Q: What does r2SCAN+rVV10 give for an interstitial Ti atom located within the sheet of suspended monolayer TiS₃ (remark: depends on the cell's size; a carrier spreads over the cell; the same atoms are lower as another defect; not checked against measurements)?
A: The binding energy of the free neutral atom to the sheet (positive if bound) is 5.42 eV.

Task: estimate the rev-vdW-DF2 result for interstitial Re inside the layer in free-standing monolayer 2H-WSe2 (remark: the same atoms are lower as another defect; not checked against measurements).
Answer: binding energy of the free neutral atom to the sheet (positive if bound) 2.17 eV